Calculated properties

Formula  Space group  Functional  Result
tetragonal Ba2TiRuO6 (barium titanium ruthenium oxide)  P4/mmm, tetragonal  MACE-MPA-0 (machine-learned potential)  G_VRH 79.53 GPa; Hill Young's modulus E_H 205.1 GPa; single-crystal elastic constant C11 249.4 GPa; single-crystal elastic constant C12 121.3 GPa; single-crystal elastic constant C13 120.0 GPa; single-crystal elastic constant C33 242.0 GPa
trigonal intermetallic CoRhNiAl3  P3m1, trigonal  SevenNet-0 (machine-learned potential)  lowest Γ-point phonon frequency excluding acoustic modes (imaginary reported as negative) 123.9 cm^-1